DFT results

compound	symmetry	system	theory	result
Mn2FePtNi8	Cm	-0.8% biaxial strain in the (100) plane	DFT-PBEsol	maximum first-shell bond length around platinum 2.556 Å; strain component in the direction normal to (100) 0.587 %
Ga5MgPt4	Cm	under uniaxial strain of +2% in the [001] direction	DFT-r2SCAN	maximum first-shell bond length around platinum 3.104 Å; average strain perpendicular to the loading direction -0.684 %
In3Pt7	C2/m	P = 2.5 GPa	DFT-r2SCAN	maximum first-shell bond length around platinum 2.933 Å; ΔV/V -1.188 %
Pt2Te2Se3S5	P1	-	r2SCAN+rVV10	maximum first-shell bond length around platinum 2.547 Å
CoNi4PdPt2Si4	Amm2	-	DFT-r2SCAN	maximum first-shell bond length around platinum 2.980 Å
PtS2Cl6	P-1	at 4 GPa	r2SCAN+D3(BJ)	maximum first-shell bond length around platinum 2.295 Å; ΔV/V -14.13 %
CuF4Pt	Immm	-	DFT-r2SCAN	maximum first-shell bond length around platinum 1.988 Å
Hf3PtS2Se6	P2/m	under uniaxial strain of -1% in the [010] direction	HSE06+D3	maximum first-shell bond length around platinum 2.555 Å; average strain perpendicular to the loading direction 0.178 %
Pt3S8Sn	C2/m	(100) plane strained biaxially by -1.2%	r2SCAN+rVV10	maximum first-shell bond length around platinum 2.392 Å; strain component in the direction normal to (100) 2.038 %
V3PtB4	Pmmm	+1.5% biaxial strain in the (001) plane	DFT-r2SCAN	maximum first-shell bond length around platinum 2.247 Å; strain component in the direction normal to (001) -1.235 %
CuNb16Pt	Cmmm	(010) plane strained biaxially by +2.4%	DFT-r2SCAN	maximum first-shell bond length around platinum 2.864 Å; strain component in the direction normal to (010) -2.849 %
NbPt3	Pmmn	+1% biaxial strain in the (100) plane	DFT-r2SCAN	maximum first-shell bond length around platinum 2.879 Å; strain component in the direction normal to (100) -0.852 %
InPd2Pt3	Fddd	-	DFT-r2SCAN	maximum first-shell bond length around platinum 2.845 Å
CoPt3Ni4	Imm2	-1% biaxial strain in the (100) plane	DFT-PBEsol	maximum first-shell bond length around platinum 2.664 Å; strain component in the direction normal to (100) 1.288 %
Ge4Ni3Pt3	Cm	P = 2.5 GPa	DFT-r2SCAN	maximum first-shell bond length around platinum 2.856 Å; ΔV/V -1.447 %
AgGa3La2Pd3Pt	Cm	(001) plane strained biaxially by -2%	DFT-PBEsol	maximum first-shell bond length around platinum 3.020 Å; strain component in the direction normal to (001) 2.752 %
NiPt	Amm2	+0.5% uniaxial strain along [001]	DFT-r2SCAN	maximum first-shell bond length around platinum 2.822 Å; average strain perpendicular to the loading direction -0.198 %
CoFe3Pt2	P2/m	(010) plane strained biaxially by -1.2%	DFT-PBEsol	maximum first-shell bond length around platinum 2.983 Å; strain component in the direction normal to (010) 1.240 %
Mo2W2PdPt7	Pmm2	+1.5% biaxial strain in the (001) plane	DFT-r2SCAN	maximum first-shell bond length around platinum 2.843 Å; strain component in the direction normal to (001) -0.974 %
Ag7Pt3	C2/m	(001) plane strained biaxially by +0.75%	DFT-r2SCAN	maximum first-shell bond length around platinum 2.909 Å; strain component in the direction normal to (001) -0.841 %
IrPt5	C2/m	P = 4 GPa	DFT-r2SCAN	maximum first-shell bond length around platinum 2.813 Å; ΔV/V -1.339 %
Al4CoNb4Pt3	Pm	under uniaxial strain of -2.4% in the [010] direction	DFT-r2SCAN	maximum first-shell bond length around platinum 2.546 Å; average strain perpendicular to the loading direction 1.079 %
PdPt3Si4	P-1	under uniaxial strain of -3% in the [100] direction	DFT-r2SCAN	maximum first-shell bond length around platinum 2.967 Å; average strain perpendicular to the loading direction 1.011 %
Au2CuLa2Pt3	Cm	(001) plane strained biaxially by -1.2%	DFT-r2SCAN	maximum first-shell bond length around platinum 3.162 Å; strain component in the direction normal to (001) 1.498 %